crystal, system, theory, remark, E_f (q = 0) [eV]
interstitial O near the interface of HfO2/SiO2 on Si(001), "1.4 Å into the amorphous SiO2 from interface 1, the upper (001) face of Si against SiO2, bonded to 2 Si at charge 0, Fermi level at the VBM of Si, against O2 molecules", DFT-HSE06, one site in one model; the defect moves or rebonds away from this site; not converged with the cell's size; not checked against measurements, -4.43